Calculated properties

Compound & Symmetry & Case & Method & Result \\
\hline
CuSi2AsP2 & Cc & - & r2SCAN+rVV10 & volume per atom 18.6 Å³ per atom \\
orthorhombic silicon diphosphide & Pbam & temperature: 300, bands: hse06, carriers: holes, doping: 19 & AMSET without the carriers' screening of phonons (r2SCAN's bands fitted to HSE06's, with spin-orbit coupling) & thermoelectric power from AMSET for 10¹⁹ holes/cm³ at room temperature 368 uV/K \\
tetragonal potassium tetrafluoroaurate & I4/mcm & - & r2SCAN+rVV10 & theoretical smallest direct band-gap energy E$_{g}$,dir 2.91 eV \\
cubic K$_{2}$TlAsS$_{3}$ & P2$_{1}$3 & - & r2SCAN+rVV10 & volume per atom 28.4 Å³ per atom \\
NaMgN & P4/nmm & - & r2SCAN+rVV10 & volume per atom 13.4 Å³ per atom \\
rhombohedral Al$_{6}$B$_{19}$O$_{30}$N$_{5}$ & R3m & - & r2SCAN & intensity of the strongest IR band in the 770–1250 cm⁻¹ region relative to the total IR intensity at all frequencies 12 %; maximum IR mode intensity (770–1250 cm⁻¹) 7101 km/mol per formula unit; summed intensity of all IR-active modes within 770–1250 cm⁻¹ per unit volume 105.66 km/mol per Å³ \\
rhombohedral AgCdAl$_{8}$ & R3m & - & isotropic Eliashberg theory in r2SCAN & r2SCAN superconducting transition temperature from isotropic Eliashberg theory 0.3 K \\
trigonal LaLuCCl$_{2}$ & P3m1 & - & r2SCAN+D4 & magnetic moment 0.00 μB/atom \\
tetragonal BiCdO$_{2}$Br & I4mm & - & r2SCAN+D3 & formation enthalpy -1.25 eV per atom \\
CsInSBr2 & Cm & - & r2SCAN+rVV10 & formation enthalpy -1.35 eV per atom \\
tetragonal Li$_{2}$MgZnSb$_{2}$ & I$\bar{4}$2d & - & optB86b-vdW & magnetic moment 0.00 μB/atom \\
tetragonal TaMo$_{2}$C & I4/mmm & wavelength: 633, thickness: 10 & r2SCAN & reflectance R at λ = 633 nm 53 %; localised surface plasmon Q factor (−ε$_{1}$/ε$_{2}$) for 633 nm light 0.00; lightness L* 77; CIELAB a* 1; CIE b* 4; metric chroma (C*) 4 \\
trigonal Sc$_{3}$C$_{2}$Cl & P$\bar{3}$m1 & - & rev-vdW-DF2 & magnetic moment 0.00 μB/atom \\
orthorhombic antimony selenobromide & Pnma & - & optB86b-vdW & formation enthalpy -0.45 eV per atom \\
SiN & Cmc21 & - & r2SCAN & high-frequency dielectric constant ε$_{∞}$ (r2SCAN) 4.68 \\
Li3NH(NH2) & Pm & - & the Bethe-Salpeter equation (on r2SCAN's bands) & total oscillator strength of the lowest bright exciton 0.32 per nm³; ΔE$_{ST}$ 145.1 meV; lowest singlet exciton binding energy from the Bethe–Salpeter equation 0.673 eV; energy offset ΔE of the lowest optically bright exciton from the lowest singlet state 0.000 meV \\
rhombohedral Li$_{4}$CdAs$_{2}$ & R3m & - & HSE06 & theoretical smallest direct band-gap energy E$_{g}$,dir 1.17 eV \\
cubic perovskite KCaH$_{3}$ & - & - & r2SCAN+rVV10 & volume per atom 17.4 Å³ per atom \\
cubic Pb$_{2}$GaF$_{7}$ & Fm$\bar{3}$m & - & HSE06, on the structure from r2SCAN & ion-clamped dielectric constant from the HSE06 hybrid functional 3.65 \\
orthorhombic Hf$_{2}$TiN & Amm2 & - & PBEsol, fully quasi-harmonic & average linear CTE at room temperature from full quasi-harmonic PBEsol calculations 5.9 ppm/K \\
cubic Rb$_{2}$SeCl$_{6}$ & Fm$\bar{3}$m & - & LDA & TD-DFT optical penetration depth δ$_{p}$ at λ = 30.4 nm 98.6 nm; TD-DFT optical penetration depth δ$_{p}$ at λ = 58.4 nm 8.1 nm; reflectivity at 30.4 nm (TDDFT) 0.50 %; reflectivity at 58.4 nm (TDDFT) 15.2 %; ratio of the absorption depth at 30.4 nm to that at 58.4 nm 12.2 \\
monoclinic lithium orthoniobate & C2 & - & HSE06 & theoretical smallest direct band-gap energy E$_{g}$,dir 4.66 eV; crystallographic density D$_{x}$ 4.03 g/cm3 \\
ReGa3 & Pnma & - & r2SCAN, from the Fermi surface & mean plasma frequency 2.11 eV \\
cubic NaTaKr$_{2}$Cl$_{6}$ & Fm$\bar{3}$m & - & r2SCAN+rVV10 & formation enthalpy -1.41 eV per atom \\